Calculated properties

1. cubic HfAu2Zn intermetallic (space group #225), (110) surface, 4.6 Å film: DFT (LDA) (remark: doubtful) density of states N(E) averaged over approximately EF ± 0.2 eV 0.654 states/eV per atom